According to r²SCAN+rVV10, a wurtzite Al$_{0.86}$Sc$_{0.14}$N(0001) thin film sandwiched between WSi$_2$(110) electrodes under short-circuit conditions (8 cation planes thick, ordered alloy with zigzag chains of the rarer cation, tetragonal WSi2 strained to fit the film, abrupt single-domain model, planes counted from the interface that the polarization points away from) (remark: not checked against measurements; the electrode is strained by up to 7.7%; an electrode reconstructed) has an out-of-plane polar cation–anion displacement δ$_z$ in cation plane 1 of 0.54 angstrom, an out-of-plane polar cation–anion displacement δ$_z$ in cation plane 2 of 0.57 angstrom, an out-of-plane polar cation–anion displacement δ$_z$ in cation plane 3 of 0.57 angstrom, an out-of-plane polar cation–anion displacement δ$_z$ in cation plane 4 of 0.57 angstrom, an out-of-plane polar cation–anion displacement δ$_z$ in cation plane 5 of 0.57 angstrom and an out-of-plane polar cation–anion displacement δ$_z$ in cation plane 6 of 0.57 angstrom. According to rev-vdW-DF2, the band of the antisymmetric C-H stretch of CH3 bonded to Pt (6 modes per cell) at the reacting site after the step Pt(MeCp)Me3 → C9H15Pt* + H* (Pt(MeCp)Me3 dissociates at a C-H bond of the ring's methyl) on uncovered (0001) face of ruthenium (slab model with a cell area of 1.0 nm²) (remark: the product may have lower forms) has a mean bond length ⟨r⟩ of the stretching bonds of 1.101 angstrom. According to r²SCAN on HSE06 geometries, Al on Hf's site next to La on Hf's site in monoclinic HfO2 in P21/c (charge -1, spin 1/2, about C1 symmetry, nucleus: O with 1 Al at 1.87 Å, 1 O at 2.11 Å, 1 Hf at 2.13 Å and 1 La at 2.47 Å, with the most spin) (remark: this charge is never the stable one; in a test radical the isotropic part was over 25% off the all-electron value) has a ¹⁷O A$_{iso}$ of -89.6 MHz and an axial component of the ¹⁷O hyperfine tensor, (A∥ − A$_{iso}$)/2 of -75.7 MHz. According to PBEsol, Mg at the grain boundary of a Σ7 (321)[$\bar{1}$11] symmetric tilt bicrystal of fcc Cu (GB solute coverage = 1.05 atoms nm⁻²) (remark: the same calculation in r2SCAN missed its lab check) has a segregation energy at the most favorable segregation site, referenced to the lowest-energy bulk Cu site (negative means segregation is favorable) of -0.68 eV. According to r²SCAN on HSE06 geometries, a Co dopant on a Ti site (CoTi) in rutile TiO$_2$ (charge +1, spin 1, about C1 symmetry, nucleus: O with 3 Ti at 1.90 to 2.02 Å, 2.83 Å from the atom with the most spin) (remark: this charge is never the stable one; the sign means little, as η is near 1) has a nuclear quadrupole coupling constant of ¹⁷O of 1.35 MHz. At the rev-vdW-DF2 level, the band of the C-C stretch of CH2 bonded to C and Ru (mixed with the umbrella of CH3 bonded to C; scissor of CH2 bonded to C and Ru; the higher in wavenumber of 2 such; one mode per cell) at the reacting site after the step Ru(dmbd)(CO)3 → Ru(dmbd)(CO)2* + CO (dmbd = 2,3-dimethylbutadiene) on (0001) surface of β-Si$_3$N$_4$ bearing 6.0 NH$_2$ and 6.0 NH per square nanometer (slab model with a cell area of 1.5 nm²) (remark: such values missed their lab check in r2SCAN+rVV10; the product may have lower forms) shows a wave number (harmonic) of 1311 cm-1. At the r2SCAN level, Zr on Si's site next to interstitial Li in α-quartz SiO2 in P3221 (in its lowest form at each charge) (remark: the supercell may bias an open shell's anisotropy; not checked against measurements) shows a dE_f/dε for biaxial strain in the (001) plane, tension positive, q = 0 of -252 meV/%, a lowest slope of formation energy vs. tensile strain among defect orientations, uniaxial stress along [100], charge 0 of -142 meV/% and a strain derivative of the defect formation energy for uniaxial stress along [100] (tensile strain positive), charge state 0, maximum over defect orientations of -33 meV/%. At the PBEsol on HSE06 geometries level, a vacancy–Ga defect pair (VO–GaGe) in tetragonal GeO$_2$ (charge 0, spin 1/2, about Cs symmetry, nucleus: Ge with 6 O at 1.88 to 1.90 Å, 3.41 Å from the atom with the most spin) (remark: this charge is never the stable one; the isotropic part lacks core polarization) shows a ⁷³Ge isotropic HF parameter a of -49.4 MHz and a ⁷³Ge dipolar hyperfine constant T (A∥ = a$_{iso}$ + 2T) of -1.06 MHz. According to r2SCAN, Pb on Li's site in ferroelectric LiTaO3 in R3c has a d$_{NN}$(Pb–O) at q = +3 of 2.09 angstrom, an off-center displacement of Pb (charge state +3) of 0.10 angstrom, a d$_{NN}$(Pb–O) at q = +1 of 2.30 angstrom and an off-center displacement of Pb (charge state +1) of 0.44 angstrom. At the HSE06 level, an O vacancy with added NH near the interface of orthorhombic Hf0.5Zr0.5O2(100) on amorphous Al2O3 (0.7 Å into the amorphous Al2O3 from interface 1) (remark: one site in one model; shallow levels aren't counted) shows a thermodynamically stable charge state at E$_F$ = E$_{VBM}$ of orthorhombic Hf$_{0.5}$Zr$_{0.5}$O$_2$ of 2 e and a thermodynamically stable charge state at E$_F$ = E$_{CBM}$ of orthorhombic Hf$_{0.5}$Zr$_{0.5}$O$_2$ of 0.00 e. At the TASK level, an O-vacancy defect with NH added, near the a-SiO$_2$/a-InGaZnO$_4$ heterointerface (z = 1.3 Å into amorphous InGaZnO$_4$, with z = 0 at interface 1) (remark: one site in one model; shallow levels aren't counted; the passivant doesn't stay bonded at the defect; the defect moves or rebonds away from this site; a more oxidized form may be more stable) shows a stable charge state q at E$_F$ = E$_V$ (amorphous InGaZnO$_4$) of 6 e. According to r2SCAN, an O atom (bonded to 2 In and 1 Ga; 3.07 Å from the defect) at interstitial H (charge +1; as a hydroxyl; nearest metals Ga at 2.4 Å, In at 2.6 Å, In at 2.6 Å, In at 2.7 Å and In at 2.9 Å) in In-Ga-O in the amorphous phase (In:Ga at. ratio 1:1) (remark: such values missed their lab check; a learned potential made the glass) has a C_Q(¹⁷O) of 5.69 MHz and a quadrupole asymmetry parameter η of 0.26. According to r2SCAN, N on O's site in bixbyite In2O3 in Ia-3 (net spin 0 μB at charge +1 and 1 μB at charge 0) (remark: one charge is never the lowest (negative U); one vibration describes it poorly; the host also self-traps holes; such barriers missed their lab check, and real ones can be far lower) has a classical hole-capture energy barrier from the crossing of the configuration-coordinate curves, initial charge 0 of 0.41 eV. At the ωB97M-V//ωB97X-D3(BJ) level, the gas-phase dissociative ionization e⁻ + Pt(CO)3(SMe2) → Pt(CO)2(SMe2) + CO⁺ + 2 e⁻ (remark: not checked against measurements) shows a 0 K thermochemical threshold energy of 14.85 eV. At the r²SCAN-D4//ωB97X-D3(BJ) level, gas-phase electron-attachment dissociation of GaCl$_2$[N(SiMe3)2] into GaCl$_2$⁻ + •N(SiMe3)2 (hmds: bis(trimethylsilyl)amido) (remark: not checked against measurements) shows a 0 K thermochemical threshold energy of 0.75 eV. At the HSE06 level, a vacancy–P defect pair (VSi–PSi) in 4H-SiC (Si_h–Si_k site pair, M(q = -1) = 2 μ_B, M(q = -2) = 1 μ_B) shows a (-1/-2) defect level above the top of the valence band of 2.31 eV and a (-1/-2) defect level below the bottom of the conduction band of 0.83 eV. At the r²SCAN molecular dynamics level, one impact of a neutral 50 eV Ar atom on (2×1) O overlayer of 0.5 ML coverage on Mo(110), O in threefold hollows (incident along the normal, on a line that passes 0.97 Å from Mo 0.1 Å below the top and 1.70 Å from Mo at the top, slab at 0 K, depths below the host's highest atom, negative above it) (remark: one trajectory, not a mean) shows a projectile nearest-neighbour distance after 23 fs of 1.48 angstrom, a projectile nearest-neighbour distance after 32.4 fs of 1.67 angstrom, a projectile nearest-neighbour distance after 60 fs of 2.38 angstrom, a projectile nearest-neighbour distance after 73.2 fs of 2.44 angstrom, a projectile nearest-neighbour distance after 86.1 fs of 2.76 angstrom and a projectile nearest-neighbour distance after 111.7 fs of 3.47 angstrom. At the HSE06 on r²SCAN+rVV10 geometries level, Pbcn-phase HfO$_2$ with Ce substituting 6.25% of the cations (in-plane lattice fixed to the polar phase's (001) plane at +1% biaxial strain, most stable orientation of this phase, one Hf$_{30}$Ce$_2$O$_{64}$ special quasirandom structure) (remark: not checked against measurements) shows a relative energy (polar Pca2_1 film = 0) of 30.4 meV per formula unit. At the HSE06 level, a Zr–F defect pair (ZrLa–FO) in hexagonal La$_2$O$_3$ in P$\bar{3}$m1 (lowest-energy configuration for each charge state) (remark: not checked against measurements) shows a formation energy change ΔE$_{form}$ of the defect in charge state 0 for a -1.5% hydrostatic change in cell volume of -2 meV, a formation energy change ΔE$_{form}$ of the defect in charge state 0 for a +1.5% hydrostatic change in cell volume of -17 meV, a ΔE$_{form}$ (+2% biaxial strain, (001) plane, q = 0) of -103 meV, a formation energy at -1% strain under [100] uniaxial stress relative to the unstrained crystal, charge state 0, energetically most favourable orientation of -32 meV and a formation energy at +1% strain under [100] uniaxial stress relative to the unstrained crystal, charge state 0, energetically most favourable orientation of -52 meV. According to HSE06, Zr on Y's site next to a vacancy of O in cubic Y2O3 in Ia-3 (charge 0, spin 1/2, on the Y site with 6 O at a mean 2.28 Å, about C1 symmetry, nucleus: Y with 5 O at 2.22 to 2.35 Å, 3.76 Å from the atom with the most spin) has a net spin within the atom's Voronoi cell of 0.038 electrons, a s-orbital spin population in the atom's PAW sphere of 0.003 electrons, a p-projected spin magnetization within the atom's PAW sphere of 0.010 electrons, a d-orbital spin population in the atom's PAW sphere of 0.008 electrons and a f-projected spin magnetization within the atom's PAW sphere of 0.001 electrons. According to HSE06, a S–Cd defect pair (SP–CdGa) in zinc blende GaP (lowest-energy configuration for each charge state) (remark: not checked against measurements) has a P$_{min}$ (q = 0), lowest principal value of the elastic dipole tensor P$_{ij}$ (P > 0 for expansion) of 4.5 eV, an intermediate principal elastic dipole component, charge 0 (sign convention: positive = expansive) of 5.4 eV and a maximum eigenvalue of the elastic dipole tensor P$_{ij}$ for q = 0 (positive = expansive) of 5.4 eV. At the harmonic transition-state theory on rev-vdW-DF2 level, the reaction AlH3(N(CH3)3)* → AlH3* + N(CH3)3* on Al/Sc-terminated Al3Sc(111) precovered with 5.2 I per nm² (1.16 nm² cell) (remark: this method missed its lab check on clean surfaces' barriers; the layer rearranges into a higher form than its reference, and a lower one may exist; no saddle was found on the path; may be too fast, as any rise to the separated fragments isn't counted) shows a log10 k$_{fwd}$ (s⁻¹) at 200 °C of 2.2, a log10 k$_{fwd}$ (s⁻¹) at 300 °C of 4.4 and a log10 k$_{fwd}$ (s⁻¹) at 400 °C of 6.0. According to LC-ωPBE-D3(BJ)/SMD//B3LYP-D4 with no outer waters, the aqueous conversion of [La(C6H5O7)(OH)(H2O)5]⁻ (square antiprismatic, singlet, ligand bound by 2 carboxyl O, protonated at alcohol O) to [La(C6H5O7)(OH)(H2O)4]⁻ (dodecahedral, singlet, ligand bound by 1 alcohol OH and 2 carboxyl O, protonated at coordinated alcohol O) (balanced by liquid water; ligand, in any protonation state: citrate) (remark: not checked against measurements) has a standard Gibbs free energy change at 25 °C of -15.1 kJ/mol. According to HISS, Re on In's site in zinc-blende InP in F-43m (net spin 2 μB at charge +2 and 1 μB at charge +1) (remark: such values missed their lab check) has a luminescence band width at 0 K for capture of an electron by the defect with charge +2 of 0.13 eV. At the CCSD(T)//ωB97X-D3(BJ) level, the gas-phase dissociation GaMe3(OMe2) → GaMe2(OMe2) + CH3 (remark: not checked against measurements) shows a bond strength (BDE, 0 K) of 3.37 eV. According to HSE06, a Nb–Ga defect pair (NbZr–GaZr) in baddeleyite (ZrO$_2$) (lowest-energy configuration for each charge state) (remark: the supercell may bias an open shell's anisotropy; not checked against measurements) has a change in defect formation energy at -1.5% volumetric strain under hydrostatic deformation, charge state -1, Fermi level at the VBM of -71 meV, a change in defect formation energy at +1.5% volumetric strain under hydrostatic deformation, charge state -1, Fermi level at the VBM of 87 meV, a strain-induced shift in formation energy under -2% in-plane biaxial strain on (001), q = -1, E$_F$ = E$_{VBM}$ of -267 meV, a strain-induced shift in formation energy under +2% in-plane biaxial strain on (001), q = -1, E$_F$ = E$_{VBM}$ of 219 meV, a ΔE^f (q = -1, E$_F$ = E$_v$, σ ∥ [100], ε = -1%) of 1 meV and a ΔE^f (q = -1, E$_F$ = E$_v$, σ ∥ [100], ε = +1%) of 2 meV. According to B3LYP-D4/C-PCM, the second transition state in the aqueous cleavage of the Sn-O bond of Sn(OH)3-OGa(OH)2(H2O) (a cluster model of an oxide of In, Ga, Zn or Sn, such as IGZO or ITO) by HF (3 further explicit waters, etchant at 1 mol/L, a path on which the metal first binds the new group; at this point: Sn-O breaks and H transfer) has a Sn(central)–O(leaving) bond length of 3.400 angstrom and a magnitude of the unstable-mode frequency of 48 cm-1. According to rev-vdW-DF2//r²SCAN+rVV10, the etch step (*Ge)SiH2F + HF(g) + H2O(g) → *GeH + H2O(g) + SiH2F2(g) (HF breaking the last Si-Ge back bond, with H2O as the proton's relay) on Ge(111), with one H on each top Ge atom (1.25 nm² cell) (remark: not checked against measurements) has a total binding energy of the two coadsorbed reactants relative to the free molecules and surface (negative if bound) of -0.71 eV, a relative energy of the separated products (separated reactants = 0) of -1.03 eV, an energy of reaction from infinitely separated reactants to surface-bound products prior to desorption of -1.41 eV and a desorption energy E$_{des}$ of both gas-phase products of 0.38 eV. At the RPBE//rev-vdW-DF2 level, the decomposition of *Rh(CH$_2$CHCH$_2$)(CO)$_2$ to *Rh(CO)$_2$ and *CH$_2$CHCH$_2$ on NH-modified Rh(111) (NH coverage 6.0 nm⁻²) (periodic surface cell of 1.01 square nanometres) (remark: the barrier may be too high, as the path starts above the reactants' lowest state; the layer rearranges into a higher form than its reference, and a lower one may exist; DFT didn't follow the whole path) shows a transition-state energy relative to the gas-phase reactant of 1.28 eV and a ΔΔE_TS (covered − clean, each vs. gas phase) of 1.98 eV. At the ωB97M-V/SMD//B3LYP-D4 with no outer waters level, [Co(H$_2$PO$_4$)$_2$(H$_2$O)$_4$]+ (solvent: water) (octahedral, singlet, ligand bound by 2 phosphoryl O, protonated at phosphoryl O ×4; ligand, in any protonation state: phosphate) shows a Wiberg index for Co bonding to the phosphoryl O of the ligand of 0.41, a lowest Co–O(H2O) WBI of 0.32 and a largest Co–water Wiberg bond order of 0.37. At the optB88-vdW on rev-vdW-DF2 geometries level, an ordered monolayer of the sulfonic acid C6H6O3S (R-SO3H → RSO3* + H*, R = phenyl, H* on a surface anion) on clean rutile SnO$_2$(110) slab (2.33 molecules per square nanometre, with 1 in the computational cell) (remark: not checked against measurements; sensitive to the slab's thickness) shows an average reaction energy per adsorbate (uncoated surface and gas as reference, negative = favourable) of -3.44 eV. At the HSE06 level, Co on Al's site in alpha-Al2O3 in R-3c (net spin 3 μB at charge -1 and 2 μB at charge -2) shows a (-1/-2) defect level above the top of the valence band of 6.75 eV and a (-1/-2) defect level below the bottom of the conduction band of 1.36 eV.